First-principles data

formula; space group; case; method; remark; result
SiH4 on an initially clean TiO2(001) surface, anatase polymorph; -; intact molecule, surface coverage 0.78 nm^-2; RPBE-D3//r2SCAN+rVV10; "not checked against measurements; the real surface's reconstruction is left out; at best metastable, as a reacted form is lower in r2SCAN+rVV10"; binding energy to the surface (negative if bound) -0.72 eV
gas-phase reaction TaMeF4 → TaMeF3 + F; -; -; ωB97M(2)//PBE0-D3(BJ); -; BDE at 298 K 590.5 kJ mol⁻¹
alpha-Al2O3; R-3c; Cl on O's site next to interstitial H, in its lowest form at each charge; r2SCAN; not checked against measurements; "transition level (2+/0) above Ev 4.33 eV; pressure coefficient of ε(+2/0) − EV -1 meV/GPa; pressure coefficient of the (+2/0) transition level relative to the conduction band, as depth below the CBM 51 meV/GPa"
amorphous InGaZnO4 of low density (5.53 g/cm³); -; 24 Ga atoms, defect-free, quenched sample 6; r2SCAN; "not checked against measurements; a learned potential made the glass"; "width (standard deviation) of the distribution of initial-state 1s shifts over gallium atoms 0.22 eV; initial-state min(EB) − ⟨EB⟩ for Ga 1s -0.47 eV; highest initial-state Ga 1s binding energy minus the mean for the same atoms 0.37 eV"
quartz (O2Si); P3221; F–P complex (F_{O}–P_{Si}), charge 0, atom: O with 1 P at 1.60 Å and 1 Si at 1.61 Å, 1.5 Å from the defect; r2SCAN; -; "O Bader charge q (ground state) -1.57 e; defect-induced change in the Bader charge on oxygen 0.05 e"
acid hydrolysis of the Ga–As bond in the GaAs cluster model GaCl2(H2O)-AsH2 by aqueous H3O⁺; -; hydrolytic pathway, 1 M etchant, 3 added explicit waters; r2SCAN-D4/SMD//B3LYP-D4; "this method missed its lab check; the change with temperature is unreliable; the metal has fewer neighbors than in many solids, so may react far more easily than its film; the metal may hold too few waters; ωB97M-V's barriers on metals are below measured ones"; "log10 of the Eyring rate constant per bond (s⁻¹) at 80 °C and 1 M etchant 3.8; log10 of the Eyring rate constant per bond (s⁻¹) at 160 °C and 1 M etchant 3.5"
SiTi; Pnma; freestanding 1.25-nm-thick (001)-oriented thin film, 20 atomic layers, both surfaces Si/Ti-terminated and cleaved 1.13 Å above the next Si/Ti layer; r2SCAN; -; Fermi-level DOS per atom 0.620 states/(eV atom)
m-ZrO2(-111), clean surface; -; etch step HF(g) → F (on 1 Zr) + H (on 1 O) (HF splitting its H-F bond, starting over Zr and O), cell area 1.33 nm²; RPBE//r2SCAN+rVV10; not checked against measurements; "adsorption energy before reaction (negative if bound) 0.06 eV; reaction energy relative to the separated reactants -1.39 eV"